Relaxed structures from a DFT study of these cases:
- perovskite BaTiO3 with 3 Nd for Ba and 3 Al for Ti in 8 formula units; one quasi-random cell, stress-free
- perovskite NdAlO3; stress-free

They can include metastable forms, forms that only their symmetry keeps from distorting, and reference structures, such as a clean host or a free molecule. Many lattices were held, and may come from another functional. Learned potentials proposed many of the starting structures, and made any amorphous part.

A crystal, started in the perovskite structure (3 Al, 5 Ba, 3 Nd, 24 O and 5 Ti atoms), relaxed in PBEsol with the lattice free:
40
Lattice="7.7909 -0.0019 0.0017 -0.0018 7.8099 -0.0076 0.0017 -0.0075 7.7722" pbc="T T T"
O 1.989 1.994 -0.002
O 5.792 1.978 0.006
O 5.91 5.849 -0.003
O 3.891 5.973 1.905
O 1.89 0.027 1.974
O 5.869 0.023 2.014
Ti 1.956 1.922 1.969
Ti 5.837 1.931 1.959
O 7.776 2.124 2.008
Ti 1.961 5.818 1.986
Ti 5.826 5.829 1.955
O 2.082 3.936 2.062
O 5.7 3.918 2.081
O 0.001 5.707 2.138
O 3.891 1.884 2.165
Ba 7.78 -0.003 3.935
O 1.883 2.033 3.896
O 5.876 2.024 3.908
O 2.175 5.919 3.872
O 5.627 5.875 3.896
Nd 3.94 3.835 3.994
Nd 7.744 3.753 4.027
Nd 3.954 7.773 4.026
O 3.89 1.984 5.619
O 7.781 5.774 5.646
O 2.039 0.018 5.747
O 5.736 -0.002 5.74
O 1.948 3.899 5.658
O 5.839 3.907 5.663
Al 5.833 1.946 5.817
Al 1.952 1.953 5.806
O 7.788 2.011 5.792
Ti 1.955 5.846 5.82
O 3.906 5.806 5.811
Al 5.833 5.84 5.803
Ba 3.905 0.005 7.745
Ba 7.773 0.023 7.703
Ba 3.91 3.892 7.73
Ba 7.775 3.883 7.736
O 1.881 5.844 7.755

A crystal, started in the perovskite structure (3 Al, 5 Ba, 3 Nd, 24 O and 5 Ti atoms), relaxed in r2SCAN+rVV10 with the lattice free:
40
Lattice="7.8122 -0.0013 0.0009 -0.0013 7.8249 -0.0023 0.0009 -0.0023 7.7819" pbc="T T T"
O 5.827 1.975 0
O 1.975 0.026 2.004
O 5.808 0.024 2.034
Ti 1.963 1.935 1.972
Ti 5.853 1.943 1.96
O 7.798 2.057 2.023
Ti 1.963 5.836 1.993
Ti 5.848 5.846 1.965
O 3.9 5.893 1.968
O 3.903 1.978 2.119
O 1.993 3.941 2.064
O 5.807 3.925 2.087
O -0.001 5.802 2.077
Ba 7.8 0.005 3.939
O 1.936 2.031 3.906
O 5.851 2.021 3.915
O 2.1 5.897 3.883
O 5.715 5.868 3.906
Nd 7.762 3.794 4.032
Nd 3.949 3.854 4.003
Nd 3.967 7.818 4.04
O 5.766 0.003 5.747
O 3.901 1.979 5.656
O 1.97 3.906 5.682
O 5.84 3.917 5.68
O 7.797 5.782 5.693
O 2.031 0.022 5.752
Al 1.959 1.963 5.814
Al 5.849 1.956 5.824
O 7.809 2.037 5.77
O 3.92 5.842 5.764
Ti 1.956 5.863 5.831
Al 5.848 5.857 5.814
Ba 7.793 0.022 7.719
Ba 3.92 3.899 7.743
Ba 3.917 0.009 7.755
O 1.978 1.983 7.774
Ba 7.796 3.896 7.753
O 1.92 5.864 7.766
O 5.89 5.861 7.774

A crystal, started in the perovskite structure (3 Al, 5 Ba, 3 Nd, 24 O and 5 Ti atoms), relaxed in LDA with the lattice free:
40
Lattice="7.728 -0.0011 0.0018 -0.0011 7.7398 -0.0073 0.0018 -0.0072 7.707" pbc="T T T"
O 1.972 1.975 -0.002
O 5.747 1.959 0.005
O 5.863 5.799 -0.004
Ti 5.788 1.926 1.942
Ti 5.78 5.789 1.938
O 3.861 5.901 1.893
O 1.881 0.014 1.959
O 5.817 0.014 1.999
Ti 1.938 1.922 1.952
O 7.716 2.095 1.991
Ti 1.942 5.783 1.96
O 3.861 1.859 2.145
O 2.062 3.891 2.051
O 5.661 3.876 2.062
O 0.002 5.647 2.127
O 2.16 5.859 3.843
Ba 7.716 0.003 3.901
O 1.876 2.001 3.866
O 5.825 2.001 3.876
O 5.586 5.814 3.865
Nd 7.68 3.736 3.985
Nd 3.903 3.818 3.955
Nd 3.919 7.723 3.982
O 3.859 1.967 5.577
O 1.931 3.862 5.609
O 5.794 3.872 5.619
O 7.718 5.725 5.601
O 2.02 0.017 5.704
O 5.691 -0.002 5.693
O 7.725 1.992 5.743
Al 1.936 1.938 5.758
Al 5.787 1.931 5.769
Ti 1.941 5.798 5.765
O 3.876 5.753 5.765
Al 5.786 5.792 5.756
Ba 7.711 0.028 7.638
Ba 3.874 0.008 7.68
Ba 3.878 3.859 7.664
Ba 7.713 3.851 7.669
O 1.867 5.789 7.696
